Simulation summary

SrHfTeO6 (P312) was studied in r2SCAN, where its G equals 46 GPa and its Young modulus equals 119 GPa.